the reaction NH3* + F* → NH2* + HF* on Rh(111) precovered with 6.0 N per nm², 1.01 nm² cell by r2SCAN+rVV10//rev-vdW-DF2 (remark: the same calculation in rev-vdW-DF2 missed its lab check on clean surfaces' barriers; the layer has a lower arrangement that the search missed; the slab's lower magnetic state isn't used) => transition-state destabilisation relative to the clean surface, both energies referenced to the gas (positive = less stable) 0.23 eV
reaction Mo((CH3)3CN)2(N(CH3)2)2* → Mo((CH3)3CN)2(N(CH3)2)* + N(CH3)2* on Mo(110) precovered with 9.1 NH per nm², surface cell area 1.75 nm² by rev-vdW-DF2 (remark: this method missed its lab check on clean surfaces' barriers; the layer rearranges into a higher form than its reference, and a lower one may exist; it binds differently on the clean surface) => transition-state destabilisation relative to the clean surface, both energies referenced to the gas (positive = less stable) 3.74 eV
reaction Ir(EtCp)(cod)* → Ir(cyclo[CCH2CH2CHCHCH2CH2CH])(EtCp)* + H* on Ir(111) precovered with 0.6 (EtCp) per nm², 1.61 nm² cell, cod: 1,5-cyclooctadiene by r2SCAN+rVV10//rev-vdW-DF2 (remark: the same calculation in rev-vdW-DF2 missed its lab check on clean surfaces' barriers; it binds differently on the clean surface) => transition-state destabilisation relative to the clean surface, both energies referenced to the gas (positive = less stable) 0.16 eV
the reaction RuO4* → RuO3* + O* on Ru(0001) precovered with 5.9 CO per nm², 1.02 nm² cell by RPBE//rev-vdW-DF2 (remark: the clean surface's value is doubtful) => transition-state destabilisation relative to the clean surface, both energies referenced to the gas (positive = less stable) 1.30 eV
H loss from Si$_3$H$_8$* to form SiH$_3$SiHSiH$_3$* and H* on the Si-terminated (111) facet of C54-type TiSi$_2$ already bearing 10.3 Cl adatoms per nm², surface cell area 1.36 nm² by r2SCAN+rVV10//rev-vdW-DF2 (remark: the same calculation in rev-vdW-DF2 missed its lab check on clean surfaces' barriers; the layer has a lower arrangement that the search missed; the surface itself rearranges; counts from the reactant's rearranged layer; the top may be too high, as its layer is in a higher form than the reactant's; may include a further rebuilding of the surface; the clean surface was searched harder than the layer; it binds differently on the clean surface; the clean surface's value is doubtful) => transition-state destabilisation relative to the clean surface, both energies referenced to the gas (positive = less stable) 2.65 eV
reaction Cu(dmap)2* → Cu(CH3N(CH3)CH2C(CH3)O)(dmap)* + H* on Al-terminated θ-CuAl2(001) precovered with 1.6 dmap per nm², 1.83 nm² cell, dmap: 1-dimethylamino-2-propoxide by r2SCAN+rVV10//rev-vdW-DF2 (remark: the same calculation in rev-vdW-DF2 missed its lab check on clean surfaces' barriers; the layer rearranges into a higher form than its reference, and a lower one may exist; it binds differently on the clean surface) => transition-state destabilisation relative to the clean surface, both energies referenced to the gas (positive = less stable) 1.28 eV